First-principles data

Task: estimate the DFT (r2SCAN) result for an O atom (bonded to 4 In; 3.39 Å from the defect) at an O vacancy (charge +2; the missing O was bonded to 2 In and 1 Zn; nearest metals In at 2.6 Å, In at 2.6 Å, Zn at 2.9 Å, Ga at 3.1 Å and In at 3.5 Å) in amorphous multicomponent oxide with In, Ga and Zn cations in a mole ratio of 3:1:1 (remark: such values missed their lab check; a learned potential made the glass; includes a lasting rearrangement of the glass).
Answer: nuclear quadrupole coupling constant C_Q of ¹⁷O 1.68 MHz and quadrupolar asymmetry parameter ηQ 0.03

Task: estimate the DFT (r2SCAN) result for an O atom (bonded to 2 In and 2 Zn; 3.28 Å from the defect) at interstitial H (charge -1; as H on metal; nearest metals In at 1.9 Å, In at 2.3 Å, Ga at 3.2 Å, In at 3.2 Å and In at 3.3 Å) in low-density amorphous structure of InGaZnO4 at 5.53 grams per cubic centimetre (remark: such values missed their lab check; a learned potential made the glass; usually not the lowest form at this charge; the sign means little, as η is near 1).
Answer: nuclear quadrupole coupling constant C_Q of ¹⁷O -1.71 MHz and quadrupolar asymmetry parameter ηQ 0.97

Task: estimate the HSE06 on r2SCAN geometries result for an O atom (bonded to 3 In and 1 Zn; 3.33 Å from the defect) at an O vacancy holding two H (charge 0; as two H on metals; the missing O was bonded to 2 In, 1 Ga and 1 Zn; nearest metals Zn at 1.9 Å, In at 2.2 Å, Ga at 2.3 Å, In at 2.6 Å and Zn at 3.1 Å) in amorphous multicomponent oxide with In, Ga and Zn cations in a mole ratio of 2:1:2 (remark: such values missed their lab check; a learned potential made the glass; includes a lasting rearrangement of the glass; the sign means little, as η is near 1).
Answer: nuclear quadrupole coupling constant C_Q of ¹⁷O -2.05 MHz

Task: estimate the DFT (r2SCAN) result for an O atom (bonded to 1 In and 3 Zn; 2.80 Å from the defect) at interstitial H (charge -1; as H on metal; nearest metals Zn at 1.8 Å, In at 1.9 Å, Zn at 2.9 Å, Ga at 3.0 Å and Zn at 3.2 Å) in amorphous multicomponent oxide with In, Ga and Zn cations in a mole ratio of 1:1:2 (remark: such values missed their lab check; a learned potential made the glass; usually not the lowest form at this charge; the sign means little, as η is near 1).
Answer: nuclear quadrupole coupling constant C_Q of ¹⁷O -3.82 MHz and quadrupolar asymmetry parameter ηQ 0.94

Task: estimate the LAK on r2SCAN geometries result for an O atom (bonded to 1 Ga and 2 Zn; to 1 Ga and 3 Zn without the defect; 2.62 Å from the defect) at an O vacancy (charge 0; the missing O was bonded to 1 Ga and 3 Zn; nearest metals Zn at 2.1 Å, Zn at 2.1 Å, Zn at 2.5 Å, Ga at 2.6 Å and Ga at 3.1 Å) in amorphous multicomponent oxide with In, Ga and Zn cations in a mole ratio of 1:3:6 (remark: such values missed their lab check; a learned potential made the glass).
Answer: nuclear quadrupole coupling constant C_Q of ¹⁷O 2.61 MHz

Task: estimate the HSE06 on r2SCAN geometries result for an O atom (bonded to 1 In, 2 Ga and 1 Zn; 2.63 Å from the defect) at an O vacancy (charge 0; the missing O was bonded to 1 In and 2 Ga; nearest metals Ga at 1.6 Å, Ga at 1.7 Å, In at 2.0 Å, Ga at 3.0 Å and Ga at 3.3 Å) in amorphous multicomponent oxide with In, Ga and Zn cations in a mole ratio of 1:4:1 (remark: such values missed their lab check; a learned potential made the glass).
Answer: nuclear quadrupole coupling constant C_Q of ¹⁷O -2.87 MHz

Task: estimate the r2SCAN with semicore states result for an O atom (bonded to 1 In and 3 Zn at 1.93 to 2.25 Å) in amorphous In-Zn oxide (In:Zn = 1:1) (defect-free, quenched sample 3) (remark: such values missed their lab check; a learned potential made the glass).
Answer: nuclear quadrupole coupling constant C_Q of ¹⁷O 2.55 MHz

Task: estimate the DFT (r2SCAN) result for an O atom (bonded to 3 In and 1 Ga; 2.83 Å from the defect) at interstitial H (charge +1; as a hydroxyl; nearest metals Ga at 2.4 Å, In at 2.5 Å, Ga at 2.6 Å, In at 2.7 Å and Ga at 2.8 Å) in amorphous indium-gallium oxide (1:2 In:Ga) (remark: such values missed their lab check; a learned potential made the glass).
Answer: nuclear quadrupole coupling constant C_Q of ¹⁷O 2.93 MHz and quadrupolar asymmetry parameter ηQ 0.25

Q: What does HSE06 on r2SCAN geometries give for an O atom (bonded to 3 Ga; 2.79 Å from the defect) (the higher in coupling of 2 such) at interstitial H (charge -1; as H on metal; nearest metals Ga at 1.5 Å, Ga at 2.3 Å, Ga at 3.0 Å, Ga at 3.4 Å and Ga at 3.5 Å) in amorphous Ga2O3 (remark: such values missed their lab check; a learned potential made the glass; usually not the lowest form at this charge; includes a lasting rearrangement of the glass)?
A: The nuclear quadrupole coupling constant C_Q of ¹⁷O is 5.65 MHz.

Task: estimate the HSE06 on r2SCAN geometries result for an O atom (bonded to 4 In; 3.99 Å from the defect) at an O vacancy holding one H (charge +1; as H on metal; the missing O was bonded to 3 In; nearest metals In at 2.2 Å, In at 2.2 Å, In at 2.3 Å, In at 3.8 Å and In at 3.8 Å) in amorphous In2O3 (remark: such values missed their lab check; a learned potential made the glass).
Answer: nuclear quadrupole coupling constant C_Q of ¹⁷O 2.56 MHz

Task: estimate the LAK on r2SCAN geometries result for an O atom (bonded to 1 In, 1 Ga and 2 Zn; 3.01 Å from the defect) at an O vacancy (charge 0; the missing O was bonded to 1 In, 1 Ga and 1 Zn; nearest metals Ga at 1.4 Å, In at 1.8 Å, Zn at 2.5 Å, In at 3.5 Å and In at 3.5 Å) in amorphous multicomponent oxide with In, Ga and Zn cations in a mole ratio of 1:1:4 (remark: such values missed their lab check; a learned potential made the glass).
Answer: nuclear quadrupole coupling constant C_Q of ¹⁷O 1.95 MHz

Task: estimate the DFT (r2SCAN) result for an O atom (bonded to 4 In; 2.71 Å from the defect) at an O vacancy (charge +2; the missing O was bonded to 4 In and 1 Ga; nearest metals Ga at 2.2 Å, In at 2.2 Å, In at 2.4 Å, In at 2.5 Å and In at 2.6 Å) in amorphous indium-gallium oxide (3:1 In:Ga) (remark: such values missed their lab check; a learned potential made the glass; includes a lasting rearrangement of the glass).
Answer: nuclear quadrupole coupling constant C_Q of ¹⁷O 2.99 MHz and quadrupolar asymmetry parameter ηQ 0.61